First-principles data

Sr2PdLiAs2 (Pmma) was studied in r2SCAN (remark: doubtful: it includes the strain energy of another functional's geometry), where its formation energy per atom equals -1.09 eV atom⁻¹.